Computed values

SevenNet-l3i5 (machine-learned potential) gives trigonal MgAs<sub>2</sub>O<sub>6</sub> (space group P-31m) (remark: without LO-TO splitting) a highest optical phonon frequency at Γ of 692 cm-1.

PBEsol+DMFT gives Ca3CoO6 (space group C2/m) a largest long-lived d-shell local moment in the paramagnetic state of 2.773 Bohr magnetons and a largest equal-time local magnetic moment of any d shell of 3.054 Bohr magnetons.

LDA gives tetragonal Ru<sub>2</sub>GaAl (space group P4/mmm) a wavenumber of the lowest-lying optical phonon at the Brillouin zone centre (negative if imaginary) of 148.2 cm-1.

PET-OMAD-S (machine-learned potential) predicts that tetragonal MgCdZn<sub>2</sub>Te<sub>4</sub> (space group P-42m) has a ΔE<sub>f</sub> of -0.49 eV/atom.

PBEsol predicts that orthorhombic K<sub>2</sub>AuBr<sub>3</sub>Cl (space group Amm2) has a speed of sound (shear waves, polycrystal) of 1.294 km/s and a Debye temperature from elastic constants of 135.1 K.

HSE06 gives Ga4AlN4As (space group I-4m2) an elastic tensor component C<sub>33</sub> of 196.5 GPa, an elastic tensor component C<sub>44</sub> of 104.0 GPa, a Poisson's ratio (Hill) of 0.292, a H<sub>V</sub> (empirical estimate) of 11.56 GPa, a longitudinal wave speed c<sub>L</sub> in a polycrystal of 6.836 km/s and a speed of sound (shear waves, polycrystal) of 3.702 km/s.

r2SCAN+rVV10 predicts that trigonal GeSn<sub>3</sub>S<sub>7</sub>Se (space group P3m1) (using the HfSn<sub>3</sub>S<sub>7</sub>Se cell parameters) has a wavenumber of the lowest-lying optical phonon at the Brillouin zone centre (negative if imaginary) of 16.66 cm-1.

r2SCAN predicts that tetragonal SrCu<sub>2</sub>SiS<sub>4</sub> (space group I-42m) ((001) biaxial strain, ε<sub>∥</sub> = +3.6%, ε<sub>⊥</sub> = 0) has a calculated E<sub>gap</sub> of 1.33 eV. When unstrained SrCu2SiS4 (trigonal) is measured, the band gap is 3.04 eV.

vdW-DF-cx gives rhombohedral Ta<sub>2</sub>FeZn<sub>3</sub> (space group R-3m) (remark: not the ground state) a calculated E<sub>gap</sub> of 0.00 eV.

rVV10 gives rhombohedral SnGeSb<sub>2</sub>S<sub>5</sub> (space group R3m) (remark: without LO-TO splitting) a highest optical phonon frequency at Γ of 276 cm-1.

r2SCAN gives hexagonal Sn<sub>2</sub>S (space group P6<sub>3</sub>/mmc) a mean atomic volume of 24.4 Å3/atom.

HSE06+D3(BJ) gives monoclinic La<sub>2</sub>YCl<sub>3</sub> (space group C2/m) a calculated E<sub>gap</sub> of 0.00 eV.

PBEsol predicts that Bi2Sb4O8S (space group P-1) has an electron effective mass m* of 0.55 m_e.

PBEsol predicts that trigonal CaMg<sub>2</sub>Se<sub>3</sub> (space group P-3m1) has an elastic tensor component C<sub>13</sub> of 36.67 GPa, an elastic tensor component C<sub>33</sub> of 110.3 GPa, an elastic tensor component C<sub>44</sub> of 41.86 GPa, a Poisson's ratio (Hill) of 0.236, a longitudinal wave speed c<sub>L</sub> in a polycrystal of 5.216 km/s and a speed of sound (shear waves, polycrystal) of 3.067 km/s.

r2SCAN gives monoclinic CdAsP (space group C2) a wavenumber of the lowest-lying optical phonon at the Brillouin zone centre (negative if imaginary) of 58.07 cm-1, an orientation-averaged phonon thermal conductivity at room temperature of 3.839 W m⁻¹ K⁻¹ and a mean phonon thermal conductivity κ<sub>ph</sub> at room temperature, excluding phonon-isotope scattering of 3.881 W m⁻¹ K⁻¹.

PBEsol predicts that tetragonal Y<sub>3</sub>PdMg<sub>2</sub> (space group P4/mmm) has a DOS near E<sub>F</sub> (about ±0.2 eV) of 0.834 states/eV per atom, a G<sub>H</sub> of 24.65 GPa, an E<sub>VRH</sub> of 64.31 GPa, an elastic tensor component C<sub>11</sub> of 90.05 GPa, an elastic tensor component C<sub>12</sub> of 47.41 GPa and an elastic tensor component C<sub>13</sub> of 44.44 GPa.